Computed values

When tetragonal CaPd2As2 (space group #139) is calculated with r2SCAN, the electrical resistivity along the a axis at room temperature is 39 uOhm cm and the ρ (I ∥ c) at room temperature is 16 uOhm cm.
We ran r2SCAN on tetragonal HfRh4Zn2In (space group #123) and found that its electrical resistivity along the a axis at room temperature is 8.0 uOhm cm and its ρ (I ∥ c) at room temperature is 6.7 uOhm cm.